Computed values

Within rev-vdW-DF2//r2SCAN+rVV10, the etch step (*Si)2(*SiCl)GeCl + Cl(g) → Ge-Cl-Si, with the radical bridging the two atoms whose bond has parted (Cl• breaking the Ge-Si dimer bond, from the Ge side; Ge in place of the reacting Si atom) on silicon (100)-(2×1) with a single chlorine on each dimer atom (in-plane supercell area: 1.18 nm2) (remark: not checked against measurements; without the halogen atom's spin-orbit coupling) is found to have an adsorption energy before reaction (negative if bound) of -0.47 eV. Within RPBE//r2SCAN+rVV10, the reaction Si2H6(g) + H* → Si2H5* + H2(g) (exchange with a surface group; the molecule's Si atom gives one of its own H atoms to the leaving group, and takes the surface's) at a surface Ge atom next to Si on Si(001)-2x1:H (2.36 nm² simulation cell) (remark: not checked against measurements) is found to have an adsorption energy before reaction (negative if bound) of 0.39 eV, an energy of reaction between isolated reactants and isolated products of 0.05 eV, a reaction energy from separated reactants to adsorbed products, before desorption of 0.11 eV and a desorption energy of the gas-phase product of -0.07 eV. Within RPBE//r2SCAN+rVV10, the reaction N-H* + Zr(NMe2)4 → N-Zr(NMe2)3* + HNMe2 (first ligand exchange) on β-Si3N4(0001) with 6.0 NH2 and 6.0 NH per nm² (1.50 nm² cell) (remark: not checked against measurements) is found to have an adsorption energy before reaction (negative if bound) of 0.56 eV, an energy of reaction between isolated reactants and isolated products of 0.69 eV, a reaction energy from separated reactants to adsorbed products, before desorption of 1.50 eV and a desorption energy of the gas-phase product of -0.81 eV. The reaction GeH4(g) → GeH3* + H* (dissociative adsorption; GeH3 goes to the Ge rest atom and H to the Ge adatom) at an adatom and the nearest rest atom (bare Ge and bare Ge) on clean Ge(111)-2×2 adatom surface (1.66 nm² simulation cell) was studied in rev-vdW-DF2//r2SCAN+rVV10 (remark: not checked against measurements), where its adsorption energy before reaction (negative if bound) equals -0.25 eV and its reaction energy ΔE, separated reactants → product equals -0.71 eV. Within ωB97M-V//r2SCAN+rVV10 with a CCSD(T) cluster correction, the etch step (*O)3SiH + H2O(g) → (*O)2SiH(OH) + *OH (H2O breaking the Si-O back bond) on silanol-terminated alpha-cristobalite SiO2 (101) surface, 4.9 OH nm⁻², all single silanols (in-plane supercell area: 1.63 nm2) (remark: not checked against measurements) is found to have an adsorption energy before reaction (negative if bound) of -0.62 eV and a ΔE_rxn (separated reactants → product) of 0.45 eV. Within ωB97M-V//r2SCAN+rVV10, the ligand transfer F* + AlCl2(CH3) → Cl* + AlFCl(CH3), which hands Cl to a top Zr atom (originally bonded to 6 F) on β-ZrF4 (100) surface (in-plane supercell area: 1.54 nm2) (remark: not checked against measurements) is found to have an adsorption energy before reaction (negative if bound) of -1.77 eV, an E_rxn, isolated reactants to isolated products of 0.03 eV, a reaction energy from the separated reactants to the adsorbed products, before desorption of -1.95 eV and a desorption energy of the volatile product of 1.98 eV.